Computed values

According to r2SCAN+rVV10, Al<sub>3</sub>Cu [Pm-3m] has a N(E) within ~0.2 eV of E<sub>F</sub> of 0.340 states/eV per atom and an average Fermi velocity of 13.10 10⁵ m/s.